Computed values

Zn2SnTeSe3 in Cm; r2SCAN meta-GGA; average distance d<sub>avg</sub> from Se to the 3 nearest atoms 2.509 Å; average distance d<sub>avg</sub> from Te to the 3 nearest atoms 2.677 Å
triclinic AgInSnTe<sub>2</sub>Se<sub>2</sub> in P1, triclinic; HSE06 hybrid DFT; average distance d<sub>avg</sub> from Se to the 3 nearest atoms 2.629 Å